First-principles data

When the (110) facet of intermetallic HfPdAgAl (F4̄3m) (film 11.4 angstroms in thickness) is calculated with HSE06 hybrid DFT (remark: doubtful: it includes the strain energy of another functional's geometry), the surface energy σ is 1.43 J/m2.
When the (010) facet of tungsten vanadium oxide (WVO₄) (Pbcn) (film 11.0 angstroms in thickness) is calculated with MACE-MPA-0 (machine-learned potential) (remark: not the ground state), the surface energy σ is 1.27 J/m2.